When NaPbF3 (space group Cmcm) is calculated with r2SCAN+rVV10, the formation enthalpy is -2.72 eV per atom.

We ran DFT-r2SCAN on AgNiO2 (space group C2/m) and found that its formation enthalpy is -0.81 eV per atom.

When ZrTi2N (space group Imma) is calculated with DFT-r2SCAN, the formation enthalpy is -1.08 eV per atom.

When Li6Zn5O8 (space group P1) is calculated with DFT-r2SCAN, the formation enthalpy is -1.76 eV per atom.

When K4Cr3Br7F6 (space group P-6) is calculated with r2SCAN+U, the formation enthalpy is -2.17 eV per atom.

When Pu3Ru2Tl (space group P4/mmm) is calculated with DFT-PBE, the formation enthalpy is -0.12 eV per atom.

When U2Pt2Sn (space group P4_2/mnm) is calculated with DFT-r2SCAN, the formation enthalpy is -0.83 eV per atom.

We ran r2SCANh on Mg2NbO3(BO3) (space group R3) and found that its formation enthalpy is -2.86 eV per atom.

We ran HSEsol on CaZn2As2 (space group P-3m1) and found that its formation enthalpy is -0.79 eV per atom.

When BaAg2SnS4 (space group I222) is calculated with HSEsol, the formation enthalpy is -0.90 eV per atom.

When NiMn2Cr2O8 (space group Imm2) is calculated with DFT-r2SCAN, the formation enthalpy is -2.00 eV per atom.

We ran r2SCAN+rVV10 on FeTiF6 (space group R-3) and found that its formation enthalpy is -3.23 eV per atom.

When PtRuTe4 (space group P2/m) is calculated with DFT-r2SCAN, the formation enthalpy is -0.29 eV per atom.

Experiment gives Mn2O3 (bixbyite, Ia-3) a formation enthalpy of -959 kJ/mol (298 K). We ran r2SCAN+U on dimanganese trioxide (Mn2O3) (space group P-31c) and found that its formation enthalpy is -1.97 eV per atom.

When Cs2TiI2Br4 (space group I4/mmm) is calculated with HSEsol, the formation enthalpy is -1.55 eV per atom.

When GdCo3B2 (space group P6/mmm) is calculated with DFT-PBE, the formation enthalpy is -0.47 eV per atom.